Computed values

Ca2PbI6 (C2/m) by LDA -> electron effective mass 0.55 m_e
rhombohedral ordered Sc0.25In0.5Al0.25N (R3m) by mBEEF (remark: doubtful) -> electron effective mass 0.21 m_e